With DFT-PBEsol, we obtain for neutral Ru(Th) in thorium ruthenium silicide (ThRuSi3) (space group I4mm, No. 107) (25-atom supercell, elemental reference states) a formation energy of 4.29 eV.
With DFT (LDA), we obtain for the (001) facet of zirconium tantalum carbide (ZrTa2C3) (space group I4/mmm, No. 139) (t_film = 20.3 Å) a work function of 4.07 eV.